Within r2SCAN, β1-NiZn in P4/mmm is found to have a cohesive energy of 3.31 eV/atom and a states at Fermi level of 0.45 per eV per atom.